Calculated properties

La₂SbO (P4/nmm) by the bands' velocities (r²SCAN, with PBEsol's spin-orbit correction) -> ωp (r2SCAN + SOC correction, if any) 3.21 eV
LuCu₄Be (P-6m2), spin-orbit: if heavy by the bands' velocities (r²SCAN, with PBEsol's spin-orbit correction) -> ωp (r2SCAN + SOC correction, if any) 6.36 eV
HfVSi (P4/nmm) by the bands' velocities (r²SCAN, with PBEsol's spin-orbit correction) -> ωp (r2SCAN + SOC correction, if any) 3.74 eV
Zr₁₀NiSnSb₄ (I422) by the bands' velocities (r²SCAN, with PBEsol's spin-orbit correction) -> ωp (r2SCAN + SOC correction, if any) 2.19 eV